Simulation summary

At the RPBE//rev-vdW-DF2 level, the surface step WOF₄* + SiH₃* → WOF₃* + SiH₃F* on the silicon-terminated (112) face of tetragonal WSi₂ (remark: this method puts whole depositions too far uphill) shows a reaction energy (each species adsorbed separately) of -0.63 eV.